Task: estimate the PBEsol+D3(BJ) result for ZnCdCl$_{4}$ (C2/m).
Answer: CBM effective mass 0.33 m_e